DFT results

Within r2SCAN, wolframite-type manganese molybdate (P2/c, no. 13) is found to have a mean interatomic distance between manganese and its 6 nearest neighbouring atoms of 2.133 Å.